Calculated properties

[r2SCAN+rVV10//rev-vdW-DF2] dissociation of adsorbed SiHCl₃ into adsorbed SiHCl₂ and Cl on PF₃-precovered Co/Si-terminated CoSi(100) (4.3 PF₃/nm²), lateral cell area: 1.17 nm² (remark: not checked against measurements; an adsorbed state may be short-lived; the slab's lower magnetic state isn't used): ΔE of reaction with adsorbates at infinite separation = -0.59 eV
[RPBE//rev-vdW-DF2] reaction Ni(CH3N(CH3)CH2CHN(CH3)CH3)Cl2* → NiCl2* + CH3N(CH3)CH2CHN(CH3)CH3* on Ni/Si-terminated NiSi(010) (axes b < a < c) (remark: this method puts whole depositions too far uphill; may include a sideways shift of the top layer, which this method favours): ΔE of reaction with adsorbates at infinite separation = -1.00 eV
[HSE06-D3(BJ)//r2SCAN+rVV10] Si(100)-(2×1), with one F on each dimer atom, etch step (*Si)SiF3 + Cl(g) → *Si• + SiClF3(g) (Cl• breaking the last Si-Si back bond; once the site has reacted with 2 F2), 1.18 nm² cell (remark: not checked against measurements; its electronic state is in doubt; without the halogen atom's spin-orbit coupling): final-state energy before desorption, relative to the separated reactants = -2.79 eV
[PBE0-D3(BJ) on r2SCAN+rVV10 geometries] amorphous WO3, reaction W-O + HCl → W-Cl + H-O of one molecule with one W-O bond, at one 1.7 Å bond picked for a low transition state, with the attacked W bonded to 4 O, and the leaving O to 1 W (remark: the same calculation in r2SCAN+rVV10 missed its lab check on reaction energies; a learned potential made the glass; other bonds change too; its cells are open ones, with large voids; the search is unsure in glasses with a metal; the molecule splits at another bond first; the attacked bond doesn't fully break): Δ_rE relative to the infinitely separated molecule and glass, negative if exoergic = -1.19 eV
[r2SCAN+rVV10//rev-vdW-DF2] the reaction Si2H6* → SiH3SiH2* + H* on Mo(321) precovered with 5.4 Si per nm², 1.11 nm² cell (remark: not checked against measurements; an adsorbate has partly split; it may split as it lands; a bond is so stretched that an adsorbate may be little more than its pieces): ΔE of reaction with adsorbates at infinite separation = -0.76 eV
[optB88-vdW//rev-vdW-DF2] the reaction CH3N* → CH3* + N* on Al-terminated D023-ZrAl3(110) (remark: not checked against measurements): ΔE of reaction with adsorbates at infinite separation = -0.26 eV
[optB88-vdW//rev-vdW-DF2] CH₃CH₂OH + F → CH₃CH₂O + HF reaction with all species adsorbed on Pt(111) (remark: not checked against measurements): ΔE of reaction with adsorbates at infinite separation = 0.01 eV
[rev-vdW-DF2] decomposition of adsorbed SiH₂OCH₃ to adsorbed SiHOCH₃ and adsorbed H on silicon-terminated HfSi(210) (indexed with b < c < a) (remark: not checked against measurements): ΔE of reaction with adsorbates at infinite separation = 0.10 eV
[HSE06-D3(BJ)//r2SCAN+rVV10] fivefold site of ScF₃(100), ligand transfer F* + BCl3 → Cl* + BFCl2, which hands Cl to a top Sc atom (originally bonded to 5 F; already with 2 Cl in place of as many F), A = 1.62 nm² per surface cell (remark: not checked against measurements; other bonds change too): reaction energy from the separated reactants to the separated products = -0.71 eV, final-state energy before desorption, relative to the separated reactants = -1.96 eV, desorption energy of the product molecule = 1.25 eV
[HSE06-D3(BJ)//r2SCAN+rVV10] α-cristobalite SiO₂(101) with a single-silanol surface concentration of 4.9 × 10¹⁴ cm⁻², reaction O-AlMe(OiPr)* + OH → O-Al(OiPr)(CH2)* + H2O (hydrogen abstraction by a radical; following O-H* + AlMe2(OiPr) → O-AlMe(OiPr)* + CH4; the grafted Al is bonded to one O and one OH of the surface), lateral cell size 1.63 nm² (remark: not checked against measurements): reaction energy from separated reactants to separated products = -0.76 eV, reaction energy ΔE from non-interacting reactants to adsorbed products, desorption not included = -1.67 eV, desorption energy of the gaseous byproduct = 0.92 eV
[optB88-vdW//rev-vdW-DF2] reaction Rh(EtCp)* + O* → Rh(cyclo[C(CHCH3)CHCHCHCH])* + OH* on Rh(100) (remark: this method puts whole depositions too far uphill; an adsorbate's ring lies on the surface, and has nearly left its metal): ΔE of reaction with adsorbates at infinite separation = -0.53 eV
[rev-vdW-DF2] SiH₂I₂* → SiHI₂* + H* step on Ni-terminated δ-Ni₂Si(100), indexed with b < a < c, at an Si precoverage of 13.4 nm⁻², lateral cell area: 1.05 nm² (remark: not checked against measurements; the surface itself rearranges): ΔE of reaction with adsorbates at infinite separation = -1.43 eV